formula, space group, method, compression modulus [GPa]
BaPtGaPbGe, No. 39, r²SCAN, 65